First-principles data

crystal	space group	case	theory	remark	surface energy γ [J/m2]	expt.
beta-Ga2O3 (100) surface	-	11.9 Å film	DFT (PBE)	doubtful: it includes the strain energy of another functional's geometry	0.43	-
Mg3H2Cl4 (100) surface	I4/mmm, tetragonal	14.6 Å film	DFT (PBEsol)	-	0.17	-
In3GaN4	Cm	(010) surface, 3.4 Å film	PET-OMat-S (machine-learned potential)	-	1.01	-
In5As2Sb3 (100) surface	I-4m2, tetragonal	9.2 Å film	PET-OMAD-S (machine-learned potential)	-	0.44	-
hcp Mg (0001) surface	-	15.4 Å film	EAM (force field)	-	0.36	Mg (P63/mmc): mean surface energy = 0.79 J/m²
CdZn4S4Te (010) surface	R3m, rhombohedral	4.0 Å film	DFT (PBEsol)	doubtful: it includes the strain energy of another functional's geometry	0.35	-
akimotoite (MgSiO3)	R-3	(10-11) surface, 7.8 Å film	PBE+D3(BJ)	doubtful: it includes the strain energy of another functional's geometry	2.08	-
Cd2SSe (11-20) surface	P3m1, trigonal	8.4 Å film	DFT (PBEsol)	-	0.32	-
Ge2N2O	Imm2	(110) surface, 11.8 Å film	MACE-MPA-0 (machine-learned potential)	-	1.53	-
SnSiO4 (010) surface	Cmmm, orthorhombic	6.4 Å film	PET-OMat-S (machine-learned potential)	-	0.89	-
CdO (110) surface	Fm-3m, cubic	6.7 Å film	revPBE	doubtful: it includes the strain energy of another functional's geometry	0.93	CdO (Fm-3m): mean surface energy = 0.5 J/m² (rough surface enthalpy from heat of dissolution of powder, heat of solution calorimetry)
hcp Pd	P63/mmc	(10-10) surface, 19.2 Å film	revPBE	-	1.18	Pd (fcc, Fm-3m): mean surface energy = 2.1 J/m²
IrPtSi2	P21/m	(010) surface, 5.4 Å film	DFT (PBE)	-	1.80	-
Cu3Au-type ZnPt3 (111) surface	-	4.5 Å film	DFT (PBE)	-	1.48	-
InGaTe2 (11-20) surface	R-3m, rhombohedral	6.4 Å film	BLYP	doubtful: it includes the strain energy of another functional's geometry	-0.03	-
hexagonal ReB2 (10-10) surface	P6_3/mmc, hexagonal	5.0 Å film	DFT (PBEsol)	-	3.42	-
perovskite MgGeO3 (001) surface	-	5.0 Å film	r2SCAN meta-GGA	-	1.43	-
YNbO4	P2/c	(010) surface, 10.8 Å film	DFT (PBEsol)	-	1.44	-
β-NaFeO2-type MgSiN2 (010) surface	-	9.7 Å film	optB88-vdW	doubtful: it includes the strain energy of another functional's geometry	2.25	-
Sc3Ga2N5 (110) surface	I4/mmm, tetragonal	8.8 Å film	PET-OMat-S (machine-learned potential)	-	0.93	-
Li4RhH4 (001) surface	I4/m, tetragonal	8.0 Å film	DFT (PBEsol)	-	0.72	-
AgCuS (010) surface	Cmcm, orthorhombic	10.1 Å film	r2SCAN meta-GGA	-	0.44	-
MoP (11-20) surface	P-6m2, hexagonal	9.6 Å film	DFT (PBE)	doubtful: it includes the strain energy of another functional's geometry	2.41	-
In2AlPAs2 (010) surface	Cm, monoclinic	8.3 Å film	LAK	doubtful: it includes the strain energy of another functional's geometry	0.69	-
PdSb2	Pa-3	(001) surface, 12.9 Å film	rev-vdW-DF2	doubtful: it includes the strain energy of another functional's geometry	0.89	-
CaC2-type LuC2 (100) surface	-	5.3 Å film	revPBE+D3(BJ)	doubtful: it includes the strain energy of another functional's geometry	1.79	-
Ag2CuSn (100) surface	Pmn2_1, orthorhombic	6.9 Å film	PET-MAD-S 1.6 (machine-learned potential)	-	0.79	-
rock-salt VC	Fm-3m	(001) surface, 14.4 Å film	r2SCAN meta-GGA	doubtful: it includes the strain energy of another functional's geometry	1.27	VC (Fm-3m): mean surface energy = 1.35 J/m²
NaAgClBr	R3m	(11-20) surface, 8.3 Å film	DFT (PBE)	-	0.19	-
Fe2CoNi (100) surface	Imm2, orthorhombic	4.9 Å film	r2SCAN meta-GGA	doubtful: it includes the strain energy of another functional's geometry	2.20	-
Y2ScInN4 (11-20) surface	R-3m, rhombohedral	8.3 Å film	r2SCAN+SOC	doubtful: it includes the strain energy of another functional's geometry	2.34	-
MnCu2	P-3m1	(0001) surface, 18.7 Å film	r2SCAN meta-GGA	doubtful: it includes the strain energy of another functional's geometry	1.77	-